DFT results

According to RPBE, ScPtGa [Pnma] (remark: not checked against measurements) has a spin-summed Fermi surface area of 21.9 Å⁻², a vF (Fermi-surface average) of 5.45 ×10⁵ m/s and a Fermi-level DOS per atom of 0.488 states/(eV atom).

According to RPBE, Pt3Ge2 [Cmcm, No. 63] (remark: not checked against measurements; the lattice has imaginary phonons at 295 K in one or more functionals) has a spin-summed Fermi surface area of 22.4 Å⁻², a vF (Fermi-surface average) of 6.82 ×10⁵ m/s and a Fermi-level DOS per atom of 0.390 states/(eV atom).

According to HSE06, LiRh3 [Imm2, No. 44] (remark: not checked against measurements) has a spin-summed Fermi surface area of 46.1 Å⁻², a vF (Fermi-surface average) of 7.52 ×10⁵ m/s and a Fermi-level DOS per atom of 0.574 states/(eV atom).